- V₂B in I4/mcm: DFT-r2SCAN crystallographic density Dx 6.00 g cm⁻³, formation energy ΔEcp relative to the most competing phases 55 meV/atom, cohesive energy 5.79 eV atom⁻¹, DOS at the Fermi level 0.58 per eV per atom
- ordered Hf₁.₅Zr₁.₅O₅Se in Pc: Slack's formula on r2SCAN+rVV10's elastic constants phonon thermal conductivity at T = 300 K (Slack model) 6.3 W/m-K